Calculated properties

| crystal | symmetry | functional | result |
|---|---|---|---|
| hexagonal Ti4AlC2Bi | P-6m2 | r2SCAN | C_abs/V of a small sphere in water (400–700 nm) 15 μm²/μm³; C_abs/V of a small sphere in water (700–1350 nm) 5.7 μm²/μm³ |
| orthorhombic LaSbS3 | Pnma | r2SCAN | abs(CQ) for Sb 325 MHz; Sb NQR frequency ν_NQR (highest line) 97.2 MHz |